Simulation summary

r2SCAN+rVV10 gives beryllium-doped wurtzite ZnO (25% of cation sites) (biaxially strained (+1%) (0001) film, single Zn36Be12O48 SQS, coherent polarization reversal through the layered hexagonal phase) a mean anion travel with respect to the cation sublattice of 1.139 Å and a Z* of an anion averaged over its travel of -2.01 e.

r2SCAN+rVV10 gives wurtzite Al0.75Sc0.25N with 4.17% Ca and 4.17% Si on the cation sublattice (zero stress, one Al32Sc12Si2Ca2N48 SQS supercell, coherent switching path through the planar layered-hexagonal structure) a mean anion travel with respect to the cation sublattice of 1.084 Å and a Z* of an anion averaged over its travel of -3.02 e.

r2SCAN+rVV10 predicts that polar orthorhombic (Pca21) HfO2 with Sc on 6.25% of the cation sites and Mo on 3.12% of the cation sites (stress-free, one quasi-random Hf29Sc2MoO64 cell, uniform polarization reversal with oxygen crossing the cation planes, through Pbcm) has a mean anion travel with respect to the cation sublattice of 0.692 Å and a Z* of an anion averaged over its travel of -2.04 e.

r2SCAN+rVV10 predicts that N-doped Pca2₁ HfO2 with N substituting on 3.12% of the anion sublattice and compensating O vacancies on 1.56% of O sites ((001) film, -2% biaxial strain, Hf32O61N2 supercell, uniform polarization reversal via the tetragonal phase) has a mean anion travel with respect to the cation sublattice of 0.562 Å and a Z* of an anion averaged over its travel of -2.03 e.